Computed values

Within r²SCAN, Hf2PdAu3 (110) in No. 99 (4.9 Å thin film) is found to have a mean nearest-neighbour (NN) spacing of 2.741 Å, a z_max − z_min of the slab's atomic positions of 2.697 Å and a shortest interatomic distance d_min of 2.633 Å. Pt7Ag5 (100) in No. 10 (5.9 Å thin film) was studied in r2SCAN+SOC, where its density of electronic states g(E) within roughly 0.2 eV on either side of the Fermi level equals 1.063 states/eV per atom. ordered InP0.2As0.8 in No. 44 was studied in GW (G0W0@r2SCAN), where its computed energy gap equals 0.53 eV. A neutral Al antisite on the Pd site in Mg3Pd4Al in No. 139 (32-atom host supercell) was studied in r²SCAN, where its maximum change in position of a host atom equals 0.127 Å. Within HSE12s, the (11-20) surface of BaMgZn2Ga2 in P-3m1 (8.8 Å film) (remark: doubtful: it includes the strain energy of another functional's geometry) is found to have a surface energy of 0.70 J/m^2. Cu3SbS4 in No. 42 was studied in GAM, where its computed energy gap equals 0.00 eV. Experimentally, Cu3SbS4 (famatinite, I-42m) has a band gap of 0.74 eV (298 K). Within PBEsol, the (11-20) surface of Co4PdNi in P-6m2 (7.6 Å film) is found to have a mean nearest-neighbour (NN) spacing of 2.382 Å, a z_max − z_min of the slab's atomic positions of 6.965 Å and a shortest interatomic distance d_min of 2.338 Å. Mg replacing Ba (20-fold site) in orthorhombic dibarium silicate in No. 62 (1/8 substitution) was studied in PBEsol, where its ΔE_sub equals 2.18 eV. Hf2VC3 (10-10) in No. 164 (5.5 Å thin film) was studied in PBEsol+DMFT, where its largest persistent d-electron local moment in the paramagnet equals 0.095 μ_B, its max. instantaneous d moment equals 1.717 μ_B and its effective mass enhancement equals 1.093. TiN (titanium mononitride) in No. 189 was studied in LDA, where its density of electronic states g(E) within roughly 0.4 eV on either side of the Fermi level equals 0.687 states/eV per atom. LaZnSi (110) in No. 109 (4.5 Å thin film) was studied in HISS, where its density of electronic states g(E) within roughly 0.2 eV on either side of the Fermi level equals 0.474 states/eV per atom. Within HISS, IrAg2Zn8 (001) in No. 71 (11.3 Å thin film) is found to have a workfunction of 4.04 eV. Co5GaBC in Imm2 was studied in PBEsol, where its heat of formation equals -0.15 eV/atom. Ir6CoGa5 (001) in No. 71 (19.1 Å thin film) was studied in LDA (remark: doubtful: it includes the strain energy of another functional's geometry), where its surface energy equals 1.75 J/m^2. SrSc2O4 in Cmcm was studied in r²SCAN, where its unit-cell edge length a equals 3.179 Å, its lattice constant b equals 10.45 Å and its lattice parameter c equals 10.60 Å. The (11-20) surface of NaYTl2Cl6 in R-3 (3.8 Å film) was studied in HSE06, where its mean nearest-neighbour (NN) spacing equals 2.640 Å, its z_max − z_min of the slab's atomic positions equals 2.369 Å and its shortest interatomic distance d_min equals 2.521 Å.